First-principles data

Task: estimate the r2SCAN result for Au at the Σ17 (530)[001] STGB in bcc Mo (substituting for Mo 0.5 Å from the boundary plane, one solute atom per 0.87 nm²) (remark: this method missed its lab check).
Answer: segregation energy from a substitutional site in bulk Mo (negative if bound) -1.16 eV